Within r²SCAN, TaAgKr2Cl6 (space group Fm-3m) is found to have a volumetric mass density of 4.01 g cm⁻³, an energy relative to competing phases of 65 meV/atom and an E_coh per atom of 2.89 eV/atom.
Within r²SCAN, PbCa (space group Cmcm) is found to have a calculated Eg of 0.00 eV.
Within r2SCAN+U, MnRb2Br6 (space group P-3m1) is found to have a volumetric mass density of 3.97 g cm⁻³ and an energy relative to competing phases of 76 meV/atom.
As3PO2S4 (space group P2_1/m) was studied in r2SCAN+D4, where its volumetric mass density equals 3.04 g cm⁻³ and its energy relative to competing phases equals 99 meV/atom.